First-principles data

With PBE, we obtain for BaSr2Zr3O9 [P-3m1, #164] (remark: doubtful) a directionally averaged hole effective mass (harmonic mean) of 1.270 mₑ.
Calculations on CoCuAl [F-43m] with PBE (remark: without LO-TO splitting) yield a highest Γ-point phonon frequency of 296 cm-1.
With PBEsol, we obtain for Ru2SnSeS2 [Pc, #7] a G_Hill of 80.02 GPa, a Hill-averaged Young's modulus of 201.2 GPa, a Poisson's ratio from the Hill-averaged bulk and shear moduli of 0.257, a vL (polycrystal) of 5.760 km s⁻¹, an isotropic aggregate VS of 3.294 km s⁻¹ and a θD^el of 420.4 K.
With PBE, we obtain for the (110) surface of TiRu2Al [P4/mmm] (10.7 Å film) a vacuum work function of 4.61 eV.
With r²SCAN, we obtain for MnFeAuAl [F-43m, #216] an electronic density of states near the Fermi level (within about 0.4 eV) of 0.496 states/eV per atom, a spin polarization near the Fermi level of 7.73 % and a maximum site-projected spin moment of 3.469 Bohr magnetons.
Calculations on Fe substituting for Cu (next to 2 Al and 10 Cu) in Cu5Al3 [C2/m] (1 in 15) with PBEsol yield a cell length a of 11.06 Å, a b lattice parameter of 2.745 Å, a unit-cell edge length c of 8.638 Å, an average distance from the dopant site to its 12 nearest neighbors of 2.601 Å and a lattice volume change on a per-atom basis of 0.009 %.
Calculations on a (100) film of SrCaTi2O6 (about 8 Å thick, with S for the outermost O) with PBE yield a mean nearest-neighbour distance of 2.080 Å, a thickness between the outermost atoms of 8.776 Å and a distance from a substituted site to the nearest host atom in the film of 2.269 Å.
With PBEsol, we obtain for InLiO [P4/mmm, #123] an electronic density of states near the Fermi level (within about 0.4 eV) of 0.156 states/eV per atom.
With r²SCAN, we obtain for substitutional antimony on the titanium site in ordered inverse spinel Zn2TiO4 (1 out of 4) (remark: doubtful: two programs disagree under PBEsol) a total magnetic moment per cell of 0.925 Bohr magnetons and a maximum site-projected spin moment of 0.407 Bohr magnetons.
With PET-OMat-S (machine-learned potential), we obtain for substitutional bromine on the iodine site in ordered K0.5Na0.5I [R-3m, #166] (1 out of 14) a substitution energy E_sub of -0.52 eV.
With PBE, we obtain for an isolated sheet of ordered GaTe0.5Se0.5 (remark: doubtful) an IP of 5.19 eV.
Calculations on substitutional carbon on the nitrogen site (site 4 of 8) in ordered Ge1.5Si1.5N4 [Pm, #6] (1 out of 16) with mBJ (remark: doubtful) yield a calculated largest Eg near the Fermi energy of 2.756 eV.
With CHGNet 0.3.0 (machine-learned potential), we obtain for the (101) surface plane of LaCo2Ge2 [I4/mmm, #139] (thickness t = 11.4 Å) a surface energy σ of 0.91 J/m^2.
With PBEsol, we obtain for Y2Ga3Al3N8 [Pm, #6] an electron effective mass of 0.25 mₑ.
With PBE, we obtain for the (001) surface plane of argutite (GeO2) (thickness t = 4.3 Å) a conduction band minimum below the vacuum level of 6.23 eV.
With PBEsol, we obtain for the (10-10) surface plane of α-NaS (thickness t = 11.0 Å) (remark: doubtful: the gap is so narrow that the bands may be crossed or inverted) a calculated Eg (direct) of 1.039 eV.
Calculations on ZnSnO3 [C2/m, #12] with PBE yield a cell length a of 13.03 Å, a b lattice parameter of 3.272 Å, a unit-cell edge length c of 6.170 Å, a ρ_calc of 6.044 g/cc, a mean nearest-neighbour distance of 1.987 Å and a β angle of the conventional unit cell of 104.2 deg.
With PBE+D3(BJ), we obtain for Mg2CdZnO4 [P3m1, #156] an electron effective mass of 0.25 mₑ.
Calculations on the (10-10) surface plane of Zr3C2N [P6_322, #182] (thickness t = 14.6 Å) with r²SCAN+SOC yield a calculated E_gap of 0.00 eV.
As measured, unstrained HfSe2 (CdI2 type, P-3m1) has a = 3.748 Å. Calculations on HfSe2 [P-3m1, #164] ((0001) biaxial strain, ε∥ = -3%) with PBE+D3(BJ) yield a cell length a of 3.604 Å and a unit-cell edge length c of 6.135 Å.
With PBE+D3, we obtain for the (0001) surface plane of SrCd2As2 [P-3m1, #164] (thickness t = 14.7 Å) a conduction band minimum below the vacuum level of 3.82 eV.
Calculations on an isolated sheet of InS [P6_3/mmc, #194] (layer count 3) with PBE+D3(BJ) yield a conduction band minimum below the vacuum level of 4.77 eV.
Calculations on a neutral vacancy on the carbon sublattice (next to 2 Nb and 3 Ta) in ordered Ta0.5Nb0.5C [P-6m2, #187] (vs. pure elements, 32 atoms/cell) with LDA yield an E_f of 1.78 eV.
Calculations on AgCuGa2O4 [P-6m2, #187] with SCAN (remark: doubtful: it includes the strain energy of another functional's geometry) yield an enthalpy of formation of -1.49 eV atom⁻¹.
Calculations on the (100) surface plane of SrLaCuO4 [I4mm, #107] (thickness t = 9.5 Å) with SevenNet-l3i5 (machine-learned potential) yield a surface energy σ of 0.94 J/m^2.
Calculations on Sb substituting for Ta in TiTaCN [R3m] (1 in 7) with PET-OMat-S (machine-learned potential) yield a substitution energy E_sub of 6.28 eV.
Calculations on an isolated sheet of ordered InTe0.5Se0.5 [R3m, #160] (layer count 3) with r²SCAN+D3(BJ) yield a directionally averaged hole effective mass (harmonic mean) of 2.048 mₑ.
With MACE-MPA-0 (machine-learned potential), we obtain for the (11-20) surface plane of Zr2NC [R-3m, #166] (thickness t = 6.5 Å) a surface energy σ of 2.76 J/m^2.
With PBEsol, we obtain for Ba3LaAs2 [C2/m] an electronic density of states near the Fermi level (within about 0.4 eV) of 0.808 states/eV per atom.
Calculations on the (11-20) surface of TaNbN [P3m1] (6.2 Å film) with r²SCAN yield a calculated E_gap of 0.00 eV.
With PBE, we obtain for ordered Si0.25Ge0.75S2 [C2, #5] a cell length a of 8.470 Å, a b lattice parameter of 8.392 Å, a unit-cell edge length c of 8.338 Å, a ρ_calc of 2.815 g/cc, a mean nearest-neighbour distance of 2.201 Å and a β angle of the conventional unit cell of 90.10 deg.
With rev-vdW-DF2, we obtain for substitutional gallium on the platinum site in Pt3TeSe5 [P31m, #157] (1 out of 9) a substitution energy E_sub of 0.06 eV.